compound, space group, case, method, remark, quadrupole coupling eQVzz/h of ¹¹⁵In [MHz], net spin on the atom (in its Voronoi cell) [electrons]
InGaZnO4, P2/m, "Si on Ga's site next to a vacancy of Ga, Ga and Zn ordered in rows, charge -1, spin 1/2, about C1 symmetry, nucleus: In with 6 O at 2.09 to 2.29 Å, 4.83 Å from the atom with the most spin", PBEsol on HSE06 geometries, this charge is never the stable one, 210, 0.000
bixbyite In2O3, Ia-3, "S on O's site, charge +3, spin 1/2, about C1 symmetry, nucleus: In with 5 O at 2.07 to 2.20 Å and 1 S at 2.61 Å, 2.61 Å from the atom with the most spin", DD-PBE0 on HSE06 geometries, this charge is never the stable one, 159, -0.003